Computed values

Crystal	Space group	Theory	Result
VP$_2$O$_7$	C2/c, #15	r2SCAN+U	electron density of states mass 13 m_e; effective density of conduction states at 300 K 1.2e+21 per cm³; distance to the next conduction band of its spin 0.07 eV; hole mass 39 m_e; hole density of states mass 18 m_e; effective density of valence states at 300 K 1.9e+21 per cm³
Y$_2$RuIr	Fm$\bar{3}$m, #225	DFT (r2SCAN)	electrons per atom (filled shells, Y 4d) 2.1; band centre from the Fermi level (filled shells, Y 4d) -2.19 eV; electrons per atom (filled shells, Ru 4d) 7.5; band centre from the Fermi level (filled shells, Ru 4d) -1.47 eV; electrons per atom (filled shells, Ir 5d) 8.1; band centre from the Fermi level (filled shells, Ir 5d) -2.37 eV
Na$_2$CrUS$_4$	P2/m, #10	DFT (r2SCAN)	magnetisation 0.41 T
RbAuPuTe$_3$	Cmcm, #63	r2SCAN+rVV10	mean Bader basin volume (Rb) 28.2 Å³; mean Bader basin volume (Au) 26.2 Å³; mean Bader basin volume (Pu) 21.4 Å³; mean Bader basin volume (Te) 41.0 Å³
C$_5$H$_5$O$_3$N	P$\bar{1}$, #2	r2SCAN+rVV10	nearest neighbours (H–O) 1.02 Å; nearest neighbours (C–H) 1.08 Å; nearest neighbours (C–O) 1.23 Å; nearest neighbours (C–N) 1.32 Å
Sr7CaTi8O24	Pm-3m	DFT (r2SCAN)	energy above hull 9 meV/atom; cohesive energy 6.45 eV/atom; density 4.97 g/cm³
TiBr3	P-1	r2SCAN+U+rVV10	gap slope with pressure -112 meV/GPa; calculated gap slope with log volume 1.82 eV; calculated least direct gap slope with log volume 2.15 eV; log moment slope with log volume 0.08; hydrostatic bulk modulus 16.3 GPa
C$_{16}$H$_{28}$Cl$_2$Pt	P$\bar{1}$, #2	r2SCAN+rVV10 shifted to the HSE06 gap	refractive index at 589 nm (at 41° from b) 1.74; refractive index at 589 nm (at 44° from a) 1.81; refractive index at 589 nm (at 38° from c) 1.87
RbK3Zn2Pb2	Pm, No. 6	r2SCAN shifted to the HSE06 gap	refractive index at 589 nm (at 26° from a) 2.85; refractive index at 589 nm (along b) 4.54; refractive index at 589 nm (at 43° from c) 5.21
Ba$_4$Cu$_3$Ag	Pmm2, #25	DFT (r2SCAN)	mean Bader charge (Ba) 1.01 e; mean Bader charge (Cu) -0.98 e; mean Bader charge (Ag) -1.12 e
CaLaNiPd	Amm2, #38	DFT (r2SCAN)	permittivity at 633 nm (ε1) 0.77; permittivity at 633 nm (ε2) 17
BaRuIrAs$_2$	I$\bar{4}$m2, #119	DFT (r2SCAN)	elastic constant (C11) 194 GPa; elastic constant (C12) 70.3 GPa; elastic constant (C13) 55.4 GPa; elastic constant (C33) 109 GPa; elastic constant (C44) 28.8 GPa; elastic constant (C66) 90.8 GPa